First-principles data

Compound  Symmetry  Case  Theory  Defect formation enthalpy ΔHf [eV]
Hf3TaFe4  P4/mmm, #123  neutral hafnium monovacancy (V_Hf) (site 1 of 2), 32-atom cell, μi = μi(pure element)  GGA-PBEsol  3.82